{"compound": "Co4Ga3Ge", "space_group": "R-3m", "method": "PBEsol", "ΔEf [eV atom⁻¹]": -0.3}